* LaCu2 (10-10) [P6/mmm]/Zn2SnO4 (010) [Imma] [spinel (110)] interface: r2SCAN+rVV10 (remark: this method failed a lab check: work of separation) ideal work of separation 3.58 J m-2